DFT results

Q: What does DFT-r2SCAN give for Ge$_{7}$Si$_{5}$Sn$_{2}$ in Imm2 (ordered Imm2 structure with 43% unlike-atom pairs)?
A: The ΔE relative to the Imm2 ordered structure (29% unlike pairs) is 0.962 meV atom⁻¹.